Simulation summary

AsSbSe2Te (R3m, rhombohedral) by PBE+D3(BJ) => mean atomic volume 25.7 Å3/atom